Calculated properties

| Formula | Case | Functional | Remark | Calculated VBM–CBM gap (at the transition state) [eV] |
|---|---|---|---|---|
| polar Pca2₁ phase of ZrO$_2$ with 6.25 cat.% Er and compensating vacancies on 1.56% of O sites | (111) film at 0% biaxial strain, one quasi-random Zr30Er2O63 cell, uniform polarization reversal with oxygen crossing the cation planes, through Pbcm | HSE06 on r2SCAN+rVV10 geometries | 4f levels left out | 4.7 |